Within r2SCAN molecular dynamics, the recoil ejection of Se from the surface of monolayer of WSe2 (kick 25° from the outward normal at a random open azimuth to the Se atom, which has 3 Se-W bonds to the surface and is outermost, 1.51 nm² cell at 0 K) (remark: not checked against measurements) is found to have an estimated outward kinetic energy of the ejected Se atom after a recoil of 6.472 eV of 0.23 eV and an estimated outward kinetic energy of the ejected Se atom after a recoil of 9.323 eV of 2.67 eV.